Bi2Sr2MgCu2O8 in I4/mmm (at 1.5 GPa) was studied in PBE+D3(BJ), where its change in volume equals -1.617 %.

trigonal PtTiS2Se2 in P3m1 was studied in PBE+D3(BJ), where its volume equals 20.0 Å³/atom.

Within PET-OMAD-S (machine-learned potential), hexagonal Au2Si in P63/mmc (remark: doubtful: it relaxed to a cell whose proportions differ from the given one's by over 8%) is found to have an energy of formation of 0.14 eV/atom.

rhombohedral Tl3SbS3 in R3m was studied in SevenNet-0 (machine-learned potential), where its volume equals 30.1 Å³/atom.

A nanosheet of ZrTiSe2Te2 was studied in HSE06 hybrid DFT, where its calculated band gap equals 0.00 eV.

CuAu-ordered GaInSb2 ((001) plane strained biaxially by -2%) was studied in PET-OMAD-S+D3(BJ) (machine-learned potential) (remark: without LO-TO splitting), where its top optical phonon equals 216 cm-1.

Within r2SCAN meta-GGA, tetragonal RuTiSr2O6 in P4/mmm (remark: doubtful) is found to have a net moment of 0.20 μB/atom.

Within r2SCAN meta-GGA, Al6PAs5 in Cm is found to have a hole mass (harmonic mean over directions) of 0.282 m_e.

Within PW91, monoclinic Ge6SSe5 in C2/m is found to have a volume of 23.0 Å³/atom.

monoclinic SnTi2Pb3O9 in Cm ([001] axis strained by -3%, remaining dimensions unchanged) was studied in DFT (PBE), where its mean distance to the nearest neighbour equals 2.015 Å, its shortest distance from Ti to its first shell of neighbours equals 1.743 Å and its longest distance from Ti to its first shell of neighbours equals 1.749 Å.

wurtzite SiGe in P63mc (+1.2% uniaxial strain along [11-20]) was studied in BLYP, where its lowest optical phonon at the zone centre (negative if imaginary) equals 76.76 cm⁻¹.

Within DFT (PBEsol), bcc Cu is found to have a density of states within about 0.2 eV of the Fermi level of 0.307 states/eV per atom, a mean Fermi velocity of 10.85 10⁵ m/s and an energy relative to the fcc structure of 41.99 meV/atom.

A nanosheet of As4P3I3 (+4% in-plane biaxial strain) was studied in HSE06@PBE (remark: doubtful), where its ionization energy equals 5.66 eV.

monoclinic PtSnZr2S8 in C2/m ((100) plane strained biaxially by +1.2%) was studied in DFT (PBE), where its energy relative to the unstrained cell equals 1.484 meV/atom and its mean in-plane stress, positive in tension equals 0.840 GPa.

tetragonal NiCoSi4 in P4/mmm ((001) plane strained biaxially by -2.4%) was studied in GFN1-xTB (tight binding), where its volume equals 14.1 Å³/atom.

Hg4S2SeTe in Pmmm was studied in SevenNet-0 (machine-learned potential) (remark: without LO-TO splitting), where its top optical phonon equals 154 cm-1.